DFT results

Al(dmap)(CH3) adsorbed on Al/Cu-terminated η2-CuAl(001) (axes b < c < a) (dmap: 1-dimethylamino-2-propoxide) was studied in r2SCAN+rVV10//rev-vdW-DF2 (remark: the same calculation in rev-vdW-DF2 missed its lab check), where its formation energy relative to Al(s), CH₄(g), H₂O(g), NH₃(g) and H₂(g) equals 2.58 eV.
The etch step (*Si)SiF3 + Cl(g) → *Si• + SiClF3(g) (Cl• breaking the last Si-Si back bond; once the site has reacted with 2 F2) on silicon (100)-(2×1) with a single fluorine on each dimer atom (1.18 nm² surface cell) was studied in rev-vdW-DF2//r2SCAN+rVV10 (remark: r2SCAN+rVV10 missed its lab check on barriers; a barrierless path may exist; its electronic state is in doubt; semilocal DFT tends to lower or remove radicals' barriers), where its reverse barrier from the adsorbed products equals 2.62 eV and its overall activation barrier including product desorption (maximum energy increase from any state to a subsequent one) equals 0.37 eV.
S diffusion along the Σ13 (320)[001] symmetric tilt grain boundary in fcc Cu was studied in DFT-PBEsol (remark: the same calculation in r2SCAN missed its lab check; may depend on the cell's width), where its activation energy difference relative to bulk diffusion, along the easiest direction equals -0.71 eV and its activation energy in the easiest direction minus the bulk value, plus the segregation energy equals -1.55 eV.
GaMe3 adsorbed on GaN(0001), with three Cl for every four top Ga atoms (intact molecule, surface coverage 0.95 nm^-2) was studied in r2SCAN+rVV10 (remark: partly dissociated, with a bond stretched by over 18%; the slab has an unscreened polarization field; at best metastable, as a reacted form is lower in r2SCAN+rVV10; a bond of the surface opens), where its closest bonding distance of adsorbate Ga to surface Cl equals 2.45 Å, its closest bonding distance of adsorbate C to surface Ga equals 1.99 Å and its largest change in Ga-C bond length on adsorption equals 0.423 Å.
Within r2SCAN+rVV10, AlMe2(OiPr) adsorbed on α-cristobalite SiO2(101) with 4.9 F per nm² (intact molecule, surface coverage 0.61 nm^-2) is found to have an adsorbate charge state from Bader charge analysis (net charge, electron gain negative) of 0.09 e and a vacuum level shift upon adsorption of -0.84 eV.
Within r2SCAN+rVV10//rev-vdW-DF2, Al(CH₃)₂ on the θ-CuAl₂(101) surface terminated by Al and Cu (remark: the same calculation in rev-vdW-DF2 missed its lab check) is found to have a formation energy E_f with respect to solid aluminum and gaseous CH₄ and H₂ of 0.55 eV.
Within LAK on r2SCAN geometries, an O atom (bonded to 2 Ga and 1 Zn; 3.50 Å from the defect) at interstitial H (charge +1; as a hydroxyl; nearest metals Ga at 2.4 Å, Ga at 2.6 Å, In at 2.6 Å, Zn at 2.8 Å and In at 3.3 Å) in amorphous phase of In-Ga-Zn-O with 1:4:1 cation stoichiometry (remark: such values missed their lab check; a learned potential made the glass; includes a lasting rearrangement of the glass) is found to have a ¹⁷O C_Q of 2.81 MHz.
H₃PO₄-assisted hydrolysis of the Si–N bond in the silicon nitride cluster model SiF₃-NHSi(OH)₃ in aqueous solution (extra explicit waters: 3, etchant: 1 M, mechanism: associative) was studied in ωB97M-V/C-PCM//B3LYP-D4 (remark: this method missed its lab check), where its ΔG(separated reactants → adduct IM3) at 25 °C equals -24.3 kJ mol⁻¹, its ΔG(separated reactants → adduct Int4) at 25 °C equals -19.1 kJ mol⁻¹, its ΔG of the fifth intermediate (adduct) vs. separated reactants at 25 °C equals 30.6 kJ mol⁻¹, its Gibbs energy of the sixth activated complex (Si-O cleavage) minus the summed Gibbs energies of the isolated reactants at 25 °C equals 32.1 kJ mol⁻¹, its ΔG(INT6) vs. separated reactants (adduct, 25 °C) equals -10.5 kJ mol⁻¹ and its ΔG(TS7) vs. separated reactants, Si–N bond breaking, T = 25 °C equals -0.6 kJ mol⁻¹.
A Cl atom (bonded to Ta; Cl-Ta 2.32 Å; one of 2 alike) of intact adsorbed TaCl5 on hydroxylated m-HfO₂(1̄11) slab with 2.3 singly coordinated and 2.3 bridge-bonded OH groups per nm² of surface (surface coverage 0.76 nm⁻²) was studied in HSE06 ΔSCF on r2SCAN+rVV10 geometries (remark: not checked against measurements; a bond of the surface opens), where its Cl 2p3/2 CLS relative to gas-phase TaCl₅ (Cl bonded to Ta, averaged over 5 atoms) equals -1.89 eV.
Within HSE06 (partly with r2SCAN force constants) + T-matrix and Boltzmann transport, Zn_In in cubic In₂O₃ (C2-symmetric In site, neutral, 1 unpaired electron, 1e20 defects/cm³, 300 K, relaxation-time approximation) (remark: the same calculation in r2SCAN missed its lab check; leaves out scattering by the defect's spin or reorientation; the change in the bonds probably reaches beyond the atoms calculated) is found to have an upper cutoff frequency for 50% of the cumulative phonon thermal conductivity of 1.3 THz and a phonon MFP at 50% thermal conductivity accumulation of 140 nm.
Within optB88-vdW//rev-vdW-DF2, SiH₂Cl₂* → SiH₂Cl* + Cl* on a CoSi(100) slab (Co/Si-terminated) with a preadsorbed EtCp coverage of 1.9 nm⁻² (surface cell area 1.56 nm²) (remark: not checked against measurements; it may split as it lands) is found to have a ΔE_r (each adsorbed species calculated separately) of -0.02 eV.
the first transition state in the aqueous cleavage of the Si-O bond of Si(OSiH3)2(CH3)-OSiH3 (a cluster model of a low-k organosilicate) by water (helped by acetic acid) (3 further explicit waters, etchant at 1 mol/L, associative path; at this point: Si-O forms) was studied in ωB97M-V/SMD//B3LYP-D4, where its Wiberg bond index (WBI) for the Si-O bond to the departing group equals 0.60, its intrinsic atomic orbital (IAO) charge on the Si center equals 1.77 e, its IAO charge q(O) of the leaving atom equals -1.02 e and its Wiberg bond index (WBI) for the incipient Si–O bond equals 0.25.
Within r2SCAN ΔSCF on r2SCAN+rVV10 geometries, a C atom (bonded to 2 H, N and C; one of 2 alike) of intact adsorbed SiH3(NEt2) on Ru(0001)-p(2×2)-O (θ = 1/4, hcp sites) (surface coverage 0.99 nm⁻²) (remark: not checked against measurements; at best metastable, as a reacted form is lower) is found to have an initial-state part of the C 1s shift (relative to C bonded to 2 H, N and C in gaseous SiH3(NEt2), after adding the adsorbate-free surface's work function) of 0.92 eV.
Within DFT-r2SCAN, Na on Si's site in Si2CN4 (Aea2) is found to have a QTAIM charge of the Na atom with the defect in the +3 charge state of 0.91 e, a QTAIM charge of the Na atom with the defect in the 0 charge state of 0.89 e, a QTAIM charge of the Na atom with the defect in the -1 charge state of 0.88 e, a QTAIM charge of the Na atom with the defect in the -2 charge state of 0.87 e and a QTAIM charge of the Na atom with the defect in the -3 charge state of 0.86 e.
Within PW6B95-D3(BJ)//ωB97X-D3(BJ), the gas-phase protolysis MoCp2Cl2 + N2H4 → Mo(NH2NH)CpCl2 + CpH (remark: the same calculation in ωB97M-V missed its lab check on transition metals' reaction enthalpies) is found to have a ΔH_rxn at 298 K of 40.4 kJ mol⁻¹.
Within PBE0-D3(BJ)//ωB97X-D3(BJ), the vapor-phase silylation Ni(acac)2 + SiH₂Cl₂ → Ni(SiHCl₂)(acac) + Hacac (Hacac: acetylacetone (enol), acac: acetylacetonate) (remark: not checked against measurements; the saddle lies below the separated products; a ground state's spin is unsure) is found to have a ΔH‡ (298 K, triplet path, vs. separated reactants) of 108.1 kJ mol⁻¹.